Calculated properties

| Crystal | Symmetry | System | Functional | Remark | Result |
|---|---|---|---|---|---|
| Hf₃BSe₃(010) surface | P2₁/m | 3.6 Å thick film | PBEsol | - | surface energy σ 1.4 J m⁻² |
| SrMg₂Rh | R3m | Ca substitutional on Mg (site 1 of 2), 1 in every 16 substituted | PBEsol | - | electronic DOS in a window of about ±0.4 eV centered on the Fermi energy 0.505 states/eV per atom |
| Ge₂PtSe₂Te₂ | C2/m | nanosheet, 2-layer slab | LDA | - | E_vac − E_CBM 5.1 eV |
| TaSn₂S₃Se₃ | P3m1 | neutral antisite S on the Se sublattice (site 1 of 3), supercell size: 36 atoms, reference: pure elements | r²SCAN | doubtful: it includes the strain energy of another functional's geometry | formation energy -0.3 eV |
| CoTeS | P3m1 | nanosheet, 4-layer slab | rVV10 | doubtful | WF 4.6 eV |
| NaBe4As3 | R-3m | neutral As vacancy (8-fold site), 32-atom cell | r²SCAN | - | average outward displacement of the defect's nearest neighbors -0.447 Å; largest displacement of a host atom 1.819 Å |
| MgZn₄S₄Se | Imm2 | Ga substitutional on Mg, 1 in every 5 substituted | DD-r2SCANH | - | calculated widest band gap in the vicinity of the Fermi level 2.372 eV; calculated energy gap between occupied and unoccupied states 0.995 eV; cell spin magnetic moment 1 Bohr magnetons; maximum site-projected spin moment 0.281 Bohr magnetons |
| TiBi₂(100) surface | Fddd | 8.6 Å thick film | rev-vdW-DF2 | - | electronic DOS in a window of about ±0.2 eV centered on the Fermi energy 0.838 states/eV per atom |
| MgSc2Au4Al | R-3m | Sn substituting for Mg, 1 in 4 | r2SCAN+D3(BJ)-ATM | - | electronic DOS in a window of about ±0.4 eV centered on the Fermi energy 0.414 states/eV per atom |
| Na₃LiO₄ | Cm | - | r²SCAN | - | heat of formation -1.3 eV/atom |
| CoNi2Cu2Al5 | P4mm | (110) surface, 4.1 Å film | HSE06 | - | electronic DOS in a window of about ±0.2 eV centered on the Fermi energy 0.264 states/eV per atom; spin polarisation near the Fermi level 11.02 %; maximum site-projected spin moment 1.768 Bohr magnetons |
| Y₆RhZn₅(010) surface | Cmmm | 14.8 Å thick film | PBEsol | - | WF 3.5 eV |
| Fr₃IrF₆(110) surface | Fm-3m | 13.6 Å thick film | HSE06 | doubtful: the cells may differ in a second way, such as a distortion that only some of them made, so their differences needn't come from the stated change | calculated band-gap energy 3.0 eV |
| Ca₂HfPt₄Ga₃ | P-4m2 | neutral C interstitial, 30-site supercell | HSE06 | - | electronic DOS in a window of about ±0.4 eV centered on the Fermi energy 0.306 states/eV per atom |
| Sn₂GeSi₂C | Cm | - | LDA | - | electronic DOS in a window of about ±0.4 eV centered on the Fermi energy 0.169 states/eV per atom |
| CdSnPSb | P1 | Si substitutional on Sn, 1 in every 10 substituted | r2SCAN+D3(BJ) | - | calculated widest band gap in the vicinity of the Fermi level 0.332 eV; calculated energy gap between occupied and unoccupied states 0.332 eV |
| Ti₂Nb₄Co₇ | R3m | Hf substitutional on Ti (15-fold site), 1 in every 8 substituted | PET-OMat-S (machine-learned potential) | - | energy of substitution 0.0 eV |
| anatase-type zirconia(110) surface | - | 5.7 Å thick film | r²SCAN | - | VBM depth below vacuum 6.9 eV |
| Ca₂ZrO₄ | Pbam | - | r2SCAN+D3(BJ)-ATM | - | volume per atom 13 Å³/atom |
| MgPbSnSe₃(11-20) surface | P3m1 | 10.3 Å thick film | HISS | - | VBM depth below vacuum 4.9 eV |
| YAgS₂ | C2 | - | LDA | - | hole effective mass m_h* harmonically averaged over directions 0.606 m_e |
| TaCo₂NiSi₅(11-20) surface | P3m1 | 7.6 Å thick film | BLYP | - | calculated band-gap energy 0.0 eV |
| CuGa₂AsSe₂(110) surface | Cmc2₁ | 11.9 Å thick film | HSE06 | - | average nearest-neighbour interatomic distance 2.391 Å; separation of the film's two opposite outermost atomic planes 10.36 Å; separation of the closest pair of atoms 2.350 Å |
| HfZr₃ | Pmm2 | neutral C interstitial, in the zirconium-rich limit, using a cell of 32 atoms | PBEsol | - | formation energy -1.8 eV |